compound	system	theory	remark	solute segregation energy, referenced to a substitutional site in bulk CuAl2 (negative values favour segregation) [eV]
Cl replacing Al at the metastable configuration of the θ-CuAl2 Σ5 (310)[001] symmetric tilt GB	solute replacing Al at 0.8 Å from the GB plane, coverage of 1 atom per 0.91 nm²	DFT-r2SCAN	not checked against measurements; a lower structure may exist; the solute relaxes over 1 Å off that site	-0.65